DFT-PBEsol predicts that Ni3Tl2S2 (R-3m) has a density of states within about 0.4 eV of the Fermi level of 0.584 states/eV per atom.
DFT-PBE predicts that Mn substituting for Ti (site 2 of 2) in Ti3TaSi8 (C222) (1 in 6) has a density of states within about 0.4 eV of the Fermi level of 0.368 states/eV per atom, a spin polarisation near the Fermi level of 2.90 %, a net spin moment of the cell of 1.103 μB and a largest spin moment on one atom of 1.004 μB.
DFT-PBE predicts that the B_C defect in Si₂CGe (Pmn2₁) (12.5% B) has a density of states within about 0.4 eV of the Fermi level of 0.127 states/eV per atom.
DFT (LDA) predicts that ordered Sn₀.₃₇₅Ge₀.₃₇₅Si₀.₂₅ (Fmm2) has a density of states within about 0.4 eV of the Fermi level of 0.034 states/eV per atom and an energy of mixing from Ge3Si and Sn3Si in the P-4m2 structure of 29.49 meV/atom.
DFT-r2SCAN predicts that the Fe_Pd⁰ defect in FePd (iron palladium) (R3̄m) (32-atom cell) has a density of states within about 0.4 eV of the Fermi level of 0.815 states/eV per atom, a spin polarisation near the Fermi level of -67.15 %, a net spin moment of the cell of 57.18 μB and a largest spin moment on one atom of 3.276 μB.
DFT-PBE gives Te substituting for Sb (site 3 of 4) in In5AsSb4 (R3m) (8.33% Te) a density of states within about 0.4 eV of the Fermi level of 0.118 states/eV per atom.
DFT-r2SCAN predicts that the Bᵢ⁰ defect in hcp ruthenium metal (P6₃/mmc) (36-atom cell) has a density of states within about 0.4 eV of the Fermi level of 0.774 states/eV per atom.
DFT-PBE gives ordered WGe₀.₇₅Si₁.₂₅ (Pm) a density of states within about 0.4 eV of the Fermi level of 0.174 states/eV per atom.